Mo4Se5Te3 in Pm by PBEsol (remark: doubtful: it includes the strain energy of another functional's geometry) -> formation energy -0.5 eV per atom
Pb3HfTi2O9 in P-3m1 by MACE-MPA-0 (machine-learned potential) -> formation energy -2.5 eV per atom
NbRb$_{3}$O$_{8}$ in I$\bar{4}$2m by SevenNet-l3i5 (machine-learned potential) -> formation energy -1.4 eV per atom
V$_{3}$Hf$_{2}$N$_{5}$ in R$\bar{3}$m by optB88-vdW (remark: doubtful: it includes the strain energy of another functional's geometry) -> formation energy -1.4 eV per atom
ordered Hf$_{0.4}$Zr$_{0.6}$O$_{2}$ in I4/mmm by PBE (remark: doubtful: it includes the strain energy of another functional's geometry) -> formation energy -3.4 eV per atom
Hf$_{3}$Ge$_{2}$ in P4/mbm by r2SCAN -> formation energy -0.8 eV per atom
monostrontium ruthenate in Cmcm by SevenNet-l3i5 (machine-learned potential) -> formation energy -1.7 eV per atom
BiSb3S6 in Cm by PBE+D3(BJ) -> formation energy -0.4 eV per atom
YLaH$_{6}$O$_{6}$ in P$\bar{6}$ by LAK -> formation energy -2.2 eV per atom
NbMoHfSe$_{6}$ in P3m1 by rev-vdW-DF2 -> formation energy -0.8 eV per atom
TiWAl2Co2 in P-4m2 by AM05 (remark: doubtful: it includes the strain energy of another functional's geometry) -> formation energy -0.3 eV per atom
MoTaS$_{4}$ in P$\bar{6}$m2 by PBE+D3(BJ) -> formation energy -1.1 eV per atom
ordered In$_{0.4}$Ga$_{0.6}$Sb$_{0.2}$As$_{0.8}$ in R3m by r2SCAN -> formation energy -0.3 eV per atom
GaBAsSb in R3m by LDA -> formation energy 0.1 eV per atom
GdTlW2O8 in C2/c by PBE+U -> formation energy -2.5 eV per atom
Pt$_{3}$Zn$_{3}$Si$_{2}$ in Pmmm by MACE-MPA-0 (machine-learned potential) -> formation energy -0.3 eV per atom